DFT results

Within SCAN, orthorhombic TiMoCo2 [Cmmm, #65] is found to have a N(E) within ~0.2 eV of E_F of 0.954 states/eV per atom and a mean Fermi speed of 3.629 10⁵ m/s.

Within LAK, rhombohedral CoMnO2 [R-3m, #166] is found to have a N(E) within ~0.2 eV of E_F of 1.040 states/eV per atom, a mean Fermi speed of 0.778 10⁵ m/s, a DOS spin polarization near E_F of 100 % and a largest local magnetic moment (spin contribution) of 4.421 μB.